Calculated properties

Task: estimate the HSE06 hybrid DFT result for NiAlF6 (R-3) (remark: doubtful: the run may have ended in a false, metastable or unconverged electronic or spin state).
Answer: magnetic moment 0.1 μB per atom

Task: estimate the optPBE-vdW result for MnFe5Co2 (I4/mmm).
Answer: magnetic moment 2.1 μB per atom

Q: What does GGA-PBEsol give for Co2Ni2AlSn (Pmc21)?
A: The magnetic moment is 0.3 μB per atom.

Q: What does HSE06 hybrid DFT give for Gd3InO (Pm-3m)?
A: The magnetic moment is 4.5 μB per atom.

Q: What does DFT-LDA give for Co5Al4 (I4/mmm)?
A: The magnetic moment is 0.2 μB per atom.

Q: What does rev-vdW-DF2 give for MnBr3 (R-3) (spins alternating (10-10) planes)?
A: The magnetic moment is 0.0 μB per atom.

Q: What does GGA-PBEsol give for BaMn2Ge2 (I4/mmm) (-2% biaxial strain in the (001) plane)?
A: The magnetic moment is 0.8 μB per atom.

Task: estimate the GGA-PBEsol result for Fe3ZnCd2 (P4/mmm).
Answer: magnetic moment 1.2 μB per atom

Q: What does GGA-PBEsol give for Ta3VMn4Co8 (Pm-3m) ((111) biaxial strain, ε = +1%)?
A: The magnetic moment is 1.4 μB per atom.

Q: What does r2SCAN meta-GGA give for Fe2Pd9Cu (P4/mmm)?
A: The magnetic moment is 0.8 μB per atom.

Task: estimate the WC result for Hf2TaV3C4 (P-3m1).
Answer: magnetic moment 0.2 μB per atom

Q: What does r2SCAN meta-GGA give for CoRh4 (I4/m)?
A: The magnetic moment is 0.7 μB per atom.

Q: What does PBEsol+U give for PuOF (P4/nmm)?
A: The magnetic moment is 1.7 μB per atom.

Task: estimate the mBEEF result for α-Sr2VO4 (I4/mmm).
Answer: magnetic moment 0.1 μB per atom

Task: estimate the GGA-PBEsol result for Ti4IrCo (P4/mmm) (shear strain of +2.4% between the [100] and [001] directions) (remark: doubtful).
Answer: magnetic moment 0.0 μB per atom

Q: What does DFT-LDA give for FePt2Ni (P4/mmm) (shear strain of +4.5% between the [110] and [001] directions)?
A: The magnetic moment is 1.1 μB per atom.

Q: What does r2SCAN meta-GGA give for ZrFe5B2 (Immm) (ferromagnetic order)?
A: The magnetic moment is 1.4 μB per atom.

Q: What does DFT-LDA give for Fe4CoPd2Ni (I4/mmm) ((001) biaxial strain, ε = +2.4%)?
A: The magnetic moment is 1.7 μB per atom.

Task: estimate the HISS result for MnFe2Co4Pt2 (P3m1) ((0001) biaxial strain, ε = -1%) (remark: doubtful: the cells may be in different spin or electronic states, so their differences needn't come from the stated change).
Answer: magnetic moment 2.0 μB per atom

Q: What does optB86b-vdW give for Hf2MnAu9 (P4/mmm) (on the lattice of Nb2MnAu9)?
A: The magnetic moment is 0.4 μB per atom.

Task: estimate the v2-sregTM result for LaFeNb2O7Br (P4/mmm).
Answer: magnetic moment 0.3 μB per atom

Task: estimate the r2SCAN meta-GGA result for Ni8FeCo (Cmmm).
Answer: magnetic moment 1.0 μB per atom

Task: estimate the GGA-PBEsol result for Fe2Co5Ni3 (C2/m).
Answer: magnetic moment 1.5 μB per atom

Task: estimate the WC result for Fe2Pt7 (P-31m).
Answer: magnetic moment 0.9 μB per atom

Q: What does GGA-PBEsol give for CrFePt6 (P4/mmm) ((110) biaxial strain, ε = -1.6%)?
A: The magnetic moment is 0.9 μB per atom.

Task: estimate the PBEsol+U result for Mn4P2O9 (Pnma).
Answer: magnetic moment 1.3 μB per atom

Q: What does TPSS give for CoPt4Ni3 (I4/mmm)?
A: The magnetic moment is 0.7 μB per atom.

Q: What does r2SCAN meta-GGA give for CrPd5Te (P4/mmm)?
A: The magnetic moment is 0.0 μB per atom.

Task: estimate the WC result for ScMnRh2 (P4/mmm).
Answer: magnetic moment 1.1 μB per atom

Task: estimate the HSE06 hybrid DFT result for CoNi2 (Cmcm).
Answer: magnetic moment 1.2 μB per atom

Q: What does r2SCAN meta-GGA give for BaVSSe2 (Amm2) (ferromagnetic order)?
A: The magnetic moment is 0.2 μB per atom.

Q: What does GGA-PBEsol give for Rh6CuNiAl4 (I4/mmm) (+2.4% biaxial strain in the (001) plane)?
A: The magnetic moment is 0.1 μB per atom.